Calculated properties

Task: estimate the LDA result for a 2D form of CuBi (Pmma) (2 layers) (remark: doubtful).
Answer: N(E) within ~0.2 eV of E_F 0.270 states/eV per atom